Task: estimate the GW (G0W0@PBEsol) result for rutile HfO₂.
Answer: computed smallest direct gap 5.573 eV
Experiment gives HfO2 (phase not stated) a smallest direct gap of 5.9 eV.

Q: What does DFT-PBEsol give for trigonal InCuO₂ [P3m1]?
A: The density of states within about 0.2 eV of the Fermi level is 0.426 states/eV per atom and the mean Fermi velocity is 1.953 10⁵ m/s.

Q: What does rev-vdW-DF2 give for tetragonal SnCuO₂ [P4mm] (+1.5% isotropic strain within the (001) plane)?
A: The volume is 15.5 Å³/atom.

Task: estimate the optB88-vdW result for monoclinic ordered Ge₀.₅Si₀.₅O₂ [C2].
Answer: formation energy -2.15 eV/atom